At the HSE06+SOC level, mobile electrons in cubic Ca$_2$NH (Fd$\bar{3}$m) shows a maximum power factor per unit relaxation time (PF/τ) for Seebeck magnitudes ≥ 100 μV/K at 600 K of 16 ×10¹⁰ W/(m K² s). At the HSE06 level, holes in Pr2Ti2O5S2 (I4/mmm) shows a maximum S²σ/τ at room temperature of 11 ×10¹⁰ W/(m K² s), a maximum S²σ/τ at 600 K of 23 ×10¹⁰ W/(m K² s) and a maximum S²σ/τ at 900 K of 43 ×10¹⁰ W/(m K² s). At the r²SCAN+SOC level, p-type conduction in trigonal CdO (P3m1) (remark: The undoped crystal's own electrons and holes change the coefficient by 10 μV/K or more up to 10¹⁹ per cm³ at 300 K, up to 10²⁰ at 600 K and up to 10²⁰ at 900 K, and the second set's often at heavier doping and lower temperature too. Those values, of which some even have their sign reversed, hang on the gap, and on giving electrons and holes the same relaxation time. r2SCAN usually makes a gap too narrow. HSE06 gives these bands a gap of 1.04 eV) shows a maximum S²σ/τ at room temperature of 8.6 ×10¹⁰ W/(m K² s), a maximum S²σ/τ at 600 K of 26 ×10¹⁰ W/(m K² s) and a maximum S²σ/τ at 900 K of 41 ×10¹⁰ W/(m K² s). According to r²SCAN+SOC, mobile electrons in monoclinic V$_3$RhO$_9$ (C2/c) (remark: The undoped crystal's own electrons and holes change the coefficient by 10 μV/K or more up to 10¹⁹ per cm³ at 900 K, and the second set's often at heavier doping and lower temperature too. Those values hang on the gap, and on giving electrons and holes the same relaxation time. r2SCAN usually makes a gap too narrow. HSE06 gives these bands a gap of 2.19 eV) has a maximum power factor per unit relaxation time (PF/τ) for Seebeck magnitudes ≥ 100 μV/K at room temperature of 7.4 ×10¹⁰ W/(m K² s).